Simulation summary

transition-state theory on r2SCAN+rVV10 gives the reaction MoCp2H2 → MoH(C5H5)2* + H* (MoCp2H2 = bis(cyclopentadienyl)dihydridomolybdenum) at a full inhibitor layer of (dimethylamino)trimethylsilane (bound by SiMe3(NMe2) → SiC5H14N* + ½ H2; 2.0 per nm²) on pristine Mo(110) (at a gas pressure of 10 Pa, in a 1.54 nm² simulation cell) (remark: not checked against measurements; from a constrained structure, not a true saddle; the inhibitors move aside, over an unknown barrier; the top may be a constrained point on the way into the layer; with estimated vibrations) a log10 of the net turnover frequency in s⁻¹ at 150 °C, neglecting competing reactions of -4.8, a log10 of the net turnover frequency in s⁻¹ at 250 °C, neglecting competing reactions of -4.1 and a log10 of the net turnover frequency in s⁻¹ at 350 °C, neglecting competing reactions of -3.6.